DFT results

PBEsol run on Ca2HfZrP4 [P2/m] finished: transverse speed of sound in a polycrystal = 3.438 km/s, elastic Debye temperature = 415.7 K
PET-OMAD-S (machine-learned potential) run on KNaSe [F-43m] finished: transverse speed of sound in a polycrystal = 1.670 km/s, elastic Debye temperature = 176.5 K
PET-MAD-S 1.6+D3(BJ) (machine-learned potential) run on Ag2CdGeSe3S [Cm] finished: transverse speed of sound in a polycrystal = 1.498 km/s, elastic Debye temperature = 172.4 K
MACE-MPA-0+D3(BJ) (machine-learned potential) run on Al2B2PAs3 [Cm] finished: transverse speed of sound in a polycrystal = 3.041 km/s, elastic Debye temperature = 392.1 K
PBEsol run on Au2TeSe [Cmc21] finished: transverse speed of sound in a polycrystal = 1.034 km/s, elastic Debye temperature = 119.8 K
PBEsol run on CuAl4GaO8 [R3m] finished: transverse speed of sound in a polycrystal = 4.159 km/s, elastic Debye temperature = 656.0 K
PBEsol run on Ga2AlBN4 [P-42m] finished: transverse speed of sound in a polycrystal = 5.275 km/s, elastic Debye temperature = 820.4 K
PBEsol run on Ga4AlN3As2 [Imm2] finished: transverse speed of sound in a polycrystal = 3.297 km/s, elastic Debye temperature = 445.9 K
PBEsol run on CuNb3O8 [C2/c] finished: transverse speed of sound in a polycrystal = 2.940 km/s, elastic Debye temperature = 436.8 K
PBEsol run on Li2InAlS2Se2 [C2] finished: transverse speed of sound in a polycrystal = 2.211 km/s, elastic Debye temperature = 260.6 K
PET-MAD-S 1.6 (machine-learned potential) run on Hf2SiGe [Pmn21] finished: transverse speed of sound in a polycrystal = 2.616 km/s, elastic Debye temperature = 333.9 K
PBEsol run on CdAlSiN3 [P21] finished: transverse speed of sound in a polycrystal = 4.433 km/s, elastic Debye temperature = 654.8 K
GAM run on HfZr3O8 [P2/m] finished: transverse speed of sound in a polycrystal = 3.953 km/s, elastic Debye temperature = 557.3 K
MACE-MPA-0 (machine-learned potential) run on Li3LuSc2Te6 [P-31m] finished: transverse speed of sound in a polycrystal = 2.018 km/s, elastic Debye temperature = 223.4 K
SG4 run on In2Ga3AlP6 [P-4m2] finished: transverse speed of sound in a polycrystal = 3.178 km/s, elastic Debye temperature = 377.8 K
PBEsol run on GaBiS3 [P21/m] finished: transverse speed of sound in a polycrystal = 1.844 km/s, elastic Debye temperature = 214.7 K
PBEsol run on RbLiH2I4 [I222] finished: transverse speed of sound in a polycrystal = 1.114 km/s, elastic Debye temperature = 115.3 K
SevenNet-l3i5 (machine-learned potential) run on SrCaIr2Fe2Ge4 [C222] finished: transverse speed of sound in a polycrystal = 2.090 km/s, elastic Debye temperature = 263.8 K
SevenNet-0 (machine-learned potential) run on Hf4Nb4Ni3Pd [I4mm] finished: transverse speed of sound in a polycrystal = 1.368 km/s, elastic Debye temperature = 179.3 K
PET-MAD-S 1.6 (machine-learned potential) run on Y2Zr2PbSb [Imma] finished: transverse speed of sound in a polycrystal = 2.205 km/s, elastic Debye temperature = 245.5 K
PET-MAD-S 1.6+D3(BJ) (machine-learned potential) run on Cs4K2Rb2Se3S [Fmm2] finished: transverse speed of sound in a polycrystal = 1.212 km/s, elastic Debye temperature = 115.4 K
PBEsol run on CrB-type HfAl [Cmcm] finished: transverse speed of sound in a polycrystal = 2.893 km/s, elastic Debye temperature = 361.2 K
PBEsol run on CrAu5 [Cmmm] finished: transverse speed of sound in a polycrystal = 1.468 km/s, elastic Debye temperature = 193.8 K
HSE06 run on Mo3WO6 [R3] finished: transverse speed of sound in a polycrystal = 4.545 km/s, elastic Debye temperature = 690.5 K